DFT (r2SCAN) gives CdZn₂S₂Te (Imm2) a reciprocal of the direction-averaged inverse hole effective mass of 0.533 m_0.
DFT (PBEsol) predicts that In₅AlP₆ (P3m1) has a reciprocal of the direction-averaged inverse hole effective mass of 0.197 m_0, a Hill shear modulus of 33.36 GPa, a Hill-averaged Young's modulus of 86.27 GPa, a C11 of 117.1 GPa and a C12 of 50.45 GPa.
GLLB-SC gives Cd₃HgZn₂Te₆ (P3m1) a reciprocal of the direction-averaged inverse hole effective mass of 0.155 m_0.
WC gives LaScGeO₅ (C2/c) a reciprocal of the direction-averaged inverse hole effective mass of 1.073 m_0.
DFT (r2SCAN) gives PbZn₃TeSe₂S (Pm) a reciprocal of the direction-averaged inverse hole effective mass of 0.686 m_0, an ω_max(Γ) of the simulation cell of 306.0 cm^-1 and an enthalpy of mixing ΔH_mix from the Pm end members PbZn₃TeSe₃ and PbZn₃TeS₃ of -9.720 meV atom⁻¹.
r²SCAN+rVV10 gives SrLaAuSTe2 (Cmcm) a reciprocal of the direction-averaged inverse hole effective mass of 0.394 m_0.
DFT (LDA) gives Ca4MgTe5 (Immm) a reciprocal of the direction-averaged inverse hole effective mass of 0.291 m_0.
DFT (r2SCAN) predicts that Lu₂S₂Te (Immm) has a reciprocal of the direction-averaged inverse hole effective mass of 0.333 m_0.
GAM predicts that LiO₂Cl (C2/c) has a reciprocal of the direction-averaged inverse hole effective mass of 2.892 m_0.
DFT (PBEsol) predicts that KNaLiAlH₆ (F4̄3m) has a reciprocal of the direction-averaged inverse hole effective mass of 0.573 m_0, a Hill shear modulus of 29.11 GPa, a Hill-averaged Young's modulus of 67.93 GPa, an ω_max(Γ) of the simulation cell of 1547 cm^-1, a Hill-averaged Poisson ratio of 0.167 and an aggregate compressional wave velocity V_P of 6.740 km/s.
DFT (r2SCAN) predicts that K₂Li₂ZrTe₄ (C222) has a reciprocal of the direction-averaged inverse hole effective mass of 0.671 m_0.
r²SCAN+D3(BJ)-ATM gives Li₂InGaSe₄ (I4̄) a reciprocal of the direction-averaged inverse hole effective mass of 0.532 m_0.
HLE16 predicts that Sr₂Si₂As₃P (C2) has a reciprocal of the direction-averaged inverse hole effective mass of 0.422 m_0.
DFT (PBEsol) gives CsZn₂GaSe₄ (I222) a reciprocal of the direction-averaged inverse hole effective mass of 0.896 m_0.
SCAN gives Bi₂ScAlO₆ (R3) (remark: doubtful) a reciprocal of the direction-averaged inverse hole effective mass of 2.368 m_0.
DFT (r2SCAN) predicts that KLi₂Sb (R3m) (remark: doubtful) has a reciprocal of the direction-averaged inverse hole effective mass of 0.436 m_0.
DFT (LDA) predicts that MgCd₂Zn₂Te₅ (R3m) has a reciprocal of the direction-averaged inverse hole effective mass of 0.215 m_0.
DFT (PBEsol) gives Al₄P₂AsSb (P4̄m2) (remark: doubtful) a reciprocal of the direction-averaged inverse hole effective mass of 0.349 m_0.
PBEsol+SOC predicts that KAg₃SnSe₄ (P4̄3m) (remark: doubtful) has a reciprocal of the direction-averaged inverse hole effective mass of 0.692 m_0.
HSEsol gives YInO3 (R3c) (remark: doubtful) a reciprocal of the direction-averaged inverse hole effective mass of 1.881 m_0.
DFT (PBEsol) gives Ba₂ZnO₂BrCl (Cm) (remark: doubtful) a reciprocal of the direction-averaged inverse hole effective mass of 2.635 m_0.
DFT (r2SCAN) predicts that PbZn₃Se₂Te₂ (Cm) has a reciprocal of the direction-averaged inverse hole effective mass of 0.514 m_0.
BEEF-vdW predicts that YAuSSe (Cmm2) (remark: doubtful) has a reciprocal of the direction-averaged inverse hole effective mass of 0.597 m_0.
DFT (r2SCAN) gives SrCaZn₂Cl₈ (I4̄) (remark: doubtful) a reciprocal of the direction-averaged inverse hole effective mass of 1.672 m_0.